Calculated properties

HSE06 gives Bi on Zn's site in wurtzite ZnO in P63mc (charge +1) a Bi-O bond length (3 nearest O atoms) of 2.19 Å, a Bi–O bond-stretching force constant (3 nearest O neighbours) of 9.9 eV/Å², a d(Bi–O) for the 4th nearest O atom of 2.24 Å and a bond-stretching force constant k between Bi and its 4th closest O atom of 7.3 eV/Å².
PBEsol predicts that Bi replacing Mg in magnesia (MgO) (charge +1) has a Bi-O bond length (6 nearest O atoms) of 2.25 Å and a Bi–O bond-stretching force constant (6 nearest O neighbours) of 6.6 eV/Å².